Computed values

gas-phase ligand exchange Hf(N(CH3)2)3Cp + Zn(C2H5)2 → Hf(N(CH3)2)2(C2H5)Cp + Zn(N(CH3)2)(C2H5)
functional: ωB97X-D3(BJ)
r(Hf–C) for the bond formed in the first product: 2.26 Å
Mayer's bond order for the new hafnium-carbon bond in the first-listed product: 1.00
q_Hf (Hirshfeld, product 1): 0.60 e
newly formed Zn–N bond distance in product 2: 1.82 Å
Zn–N Mayer bond order in the second product (new bond): 0.98
Hirshfeld partial charge q(Zn) in the second product: 0.50 e